the gas-phase dissociative electron attachment e⁻ + PMe2(tBu) → PMe2⁻ + tBu by r2SCAN-D4//ωB97X-D3(BJ) (remark: not checked against measurements) -> thermochemical threshold energy at 0 K 1.95 eV
the gas-phase dissociative electron attachment e⁻ + Mn(EtCp)(OH) → Mn(OH) + EtCp⁻ by PBE0-D3(BJ)//ωB97X-D3(BJ) (remark: not checked against measurements) -> thermochemical threshold energy at 0 K 1.49 eV
the gas-phase dissociative electron attachment e⁻ + Co(CO)2(NO)(py) → Co(CO)2(py) + NO⁻, py: pyridine by ωB97M-V//ωB97X-D3(BJ) (remark: not checked against measurements; spin-contaminated) -> thermochemical threshold energy at 0 K 1.66 eV
the gas-phase dissociative ionization e⁻ + SbH(NEtMe)2 → Sb(NEtMe)2⁺ + H + 2 e⁻ by B2GP-PLYP-D3(BJ)//ωB97X-D3(BJ) (remark: not checked against measurements) -> thermochemical threshold energy at 0 K 8.38 eV